Simulation summary

DFT-r2SCAN predicts that a (110) slab of K2Zn(NH2)4 (potassium tetraamidozincate) in P-1 (2 H termination above H) has a mean tensile surface stress (τ11 + τ22)/2 of 0.3 N/m.